DFT results

[r2SCAN+rVV10] Rb3Fe2S4 in #62: main component V_zz of the EFG tensor at Fe = 8.58 ×10²¹ V/m², electric field gradient asymmetry η at the iron nucleus = 0.27
[r2SCAN] Ca2Ir3PtGa4 in #115: main component V_zz of the EFG tensor at Ca = 0.83 ×10²¹ V/m², electric field gradient asymmetry η at the calcium nucleus = 0.57, Ca quadrupolar coupling constant C_Q (absolute value) = 0.816 MHz, highest Ca NQR frequency = 0.169 MHz
[r2SCAN] TiMoIr6 in #123: main component V_zz of the EFG tensor at Ti = -0.21 ×10²¹ V/m², electric field gradient asymmetry η at the titanium nucleus = 0.00, Ti quadrupolar coupling constant C_Q (absolute value) = 1.24 MHz, highest Ti NQR frequency = 0.266 MHz, main component V_zz of the EFG tensor at Mo = 0.70 ×10²¹ V/m², electric field gradient asymmetry η at the molybdenum nucleus = 0.00
[r2SCAN] bismuth oxyfluoride (BiOF) in #166: main component V_zz of the EFG tensor at Bi = -34.3 ×10²¹ V/m², electric field gradient asymmetry η at the bismuth nucleus = 0.00, Bi quadrupolar coupling constant C_Q (absolute value) = 350 MHz, highest Bi NQR frequency = 58.3 MHz, main component V_zz of the EFG tensor at O = 1.13 ×10²¹ V/m², electric field gradient asymmetry η at the oxygen nucleus = 0.00
[r2SCAN] Li2NpZr2S6 in #12: main component V_zz of the EFG tensor at Li = 0.03 ×10²¹ V/m², main component V_zz of the EFG tensor at Zr = -1.32 ×10²¹ V/m², electric field gradient asymmetry η at the zirconium nucleus = 0.99, Zr quadrupolar coupling constant C_Q (absolute value) = 5.61 MHz, highest Zr NQR frequency = 1.49 MHz
[r2SCAN] WIr2Pt in #40: main component V_zz of the EFG tensor at W = -6.77 ×10²¹ V/m², electric field gradient asymmetry η at the tungsten nucleus = 0.42
[r2SCAN] Ag2Au8Sn in C2/m: main component V_zz of the EFG tensor at Sn = -2.43 ×10²¹ V/m², electric field gradient asymmetry η at the tin nucleus = 0.44
[r2SCAN+rVV10] KMgZnBr5 in #15: main component V_zz of the EFG tensor at K = 1.77 ×10²¹ V/m², electric field gradient asymmetry η at the potassium nucleus = 0.08, K quadrupolar coupling constant C_Q (absolute value) = 2.58 MHz, highest K NQR frequency = 1.29 MHz, main component V_zz of the EFG tensor at Mg = -1.31 ×10²¹ V/m², electric field gradient asymmetry η at the magnesium nucleus = 0.49